Simulation summary

triclinic AlMn2Na5F12(1-11) surface in P-1, No. 2 by r2SCAN+U → specific surface energy 0.5 J m-2
pyrochlore Ti2La2O7(110) surface in Fd-3m, No. 227 by DFT (r2SCAN) → specific surface energy 1.4 J m-2
monoclinic Zn3Te2S(100) surface in P21, No. 4 by DFT (r2SCAN) → specific surface energy 0.3 J m-2
trigonal Ga2BaO4(11-22) surface in P-31m, No. 162 by DFT (r2SCAN) → specific surface energy 1.1 J m-2